DFT results

MnAs2O6 [P-31m] by r²SCAN+U => mean on-site force constant Φii of Mn 105 N/m, mean on-site force constant Φii of As 604 N/m, mean on-site force constant Φii of O 282 N/m
Nd2O2Te [No. 139] by r²SCAN => mean on-site force constant Φii of Nd 195 N/m, mean on-site force constant Φii of O 165 N/m, mean on-site force constant Φii of Te 57 N/m
K4ZnP2 [R-3m] by r²SCAN + SOC (remark: The undoped crystal's own electrons and holes change the coefficient by 10 μV/K or more up to 10¹⁸ per cm³ at 900 K, and the second set's often at heavier doping and lower temperature too. Those values hang on the gap, and on giving electrons and holes the same relaxation time. r2SCAN usually makes a gap too narrow. HSE06 gives these bands a gap of 1.69 eV) => intrinsic Seebeck coefficient along the a axis at 900 K -652 μV K⁻¹, intrinsic c-axis thermopower at 900 K -758 μV K⁻¹
CaCu2S2 [No. 164], electrons as charge carriers by r²SCAN + SOC => maximum power factor per unit relaxation time (PF/τ) at 300 K 14 ×10¹⁰ W/(m K² s), maximum power factor per unit relaxation time (PF/τ) at 600 K 49 ×10¹⁰ W/(m K² s), maximum power factor per unit relaxation time (PF/τ) at 900 K 81 ×10¹⁰ W/(m K² s)
BaCu(SeO3)2 [No. 15], temp. 300 K by r²SCAN => ω at 50% κph accumulation (100 nm grains) 54 cm⁻¹, ω at 90% κph accumulation (100 nm grains) 254 cm⁻¹
Cu(NH3)2Br [No. 15] by r²SCAN+rVV10 and r²SCAN => electron Fröhlich coupling constant 2.92, binding energy of the electron polaron 59 meV, polaron mass for electrons 0.92 m₀, average LO phonon energy 19 meV
BaW2TeO9 [No. 4], temp. 300 K by r²SCAN => lattice contribution to the thermal conductivity along a within one grain of size 100 nm 1.1 W/(m·K), single-grain lattice thermal conductivity κl (b axis, 100 nm grain) 1.2 W/(m·K), lattice thermal conductivity along the c axis within a single 100 nm grain 0.82 W/(m·K)
BaBi2Se4 [No. 63], electrons as charge carriers by HSE06 + SOC => Seebeck coefficient α for a doping density of 1e+18/cm³ at 300 K -255 μV K⁻¹, Seebeck coefficient α for a doping density of 1e+19/cm³ at 300 K -102 μV K⁻¹, Seebeck coefficient α for a doping density of 1e+20/cm³ at 300 K -35 μV K⁻¹